Computed values

## gas-phase dissociation GaBr3(OMe2) → GaBr2(OMe2) + Br
PBE0-D3(BJ)//ωB97X-D3(BJ) results
remark: not checked against measurements
energy required to break the bond at T = 0 K: 3.72 eV

## gas-phase dissociation Ru(iPrCp) → Ru + iPrCp
r²SCAN-D4//ωB97X-D3(BJ) results
remark: not checked against measurements; an atom's spin-orbit lowering may be too small
energy required to break the bond at T = 0 K: 3.11 eV

## the gas-phase dissociation CoCp(CO) → CoCp + CO
B2GP-PLYP-D3(BJ)//ωB97X-D3(BJ) results
remark: not checked against measurements
energy required to break the bond at T = 0 K: 2.09 eV

## TaFCl2 → TaFCl + Cl (gas phase)
B2GP-PLYP-D3(BJ)//ωB97X-D3(BJ) results
remark: not checked against measurements; a ground state's spin is unsure
energy required to break the bond at T = 0 K: 4.91 eV

## gas-phase dissociation GaH3(OMe2) → GaH2(OMe2) + H
CCSD(T)//ωB97X-D3(BJ) results
remark: not checked against measurements
energy required to break the bond at T = 0 K: 3.56 eV

## gas-phase dissociation AlMe2(NMe2) → AlMe2 + NMe2
B2GP-PLYP-D3(BJ)//ωB97X-D3(BJ) results
remark: not checked against measurements
energy required to break the bond at T = 0 K: 4.07 eV

## gas-phase dissociation GeH3(OtBu) → GeH3 + OtBu
B2GP-PLYP-D3(BJ)//ωB97X-D3(BJ) results
remark: not checked against measurements
energy required to break the bond at T = 0 K: 3.83 eV

## the gas-phase dissociation 1-C4H8 → CH3CHCHCH2 + H, parent molecule: 1-butene
PBE0-D3(BJ)//ωB97X-D3(BJ) results
remark: not checked against measurements
energy required to break the bond at T = 0 K: 3.34 eV

## gas-phase dissociation CH2=CMeCOOMe → CH3C(CH2)C(O)OCH2 + H, parent molecule: methyl methacrylate
B2GP-PLYP-D3(BJ)//ωB97X-D3(BJ) results
remark: not checked against measurements; a structure keeps a stray imaginary mode
energy required to break the bond at T = 0 K: 4.11 eV

## WHF5 → WF5 + H (gas phase)
r²SCAN-D4//ωB97X-D3(BJ) results
remark: not checked against measurements
energy required to break the bond at T = 0 K: 2.24 eV

## gas-phase dissociation Hf(NMe2)2(OMe) → Hf(NMe2)(OMe) + NMe2
ωB97M-V//ωB97X-D3(BJ) results
remark: not checked against measurements
energy required to break the bond at T = 0 K: 3.63 eV

## CoCl2Br → CoClBr + Cl (gas phase)
B2GP-PLYP-D3(BJ)//ωB97X-D3(BJ) results
remark: not checked against measurements
energy required to break the bond at T = 0 K: 1.72 eV